{"compound": "Si with 7×10¹³ cm⁻³ Ga at +0.42% strain", "method": "VASP (PBEsol)", "remark": "the next with an even envelope", "splitting ΔE to the next level [meV]": 28.3}
{"compound": "GaP subjected to +0.6% strain with Zn impurities at a density of 1×10¹³ cm⁻³", "method": "VASP (r²SCAN)", "remark": "the next with an even envelope", "splitting ΔE to the next level [meV]": 34.9}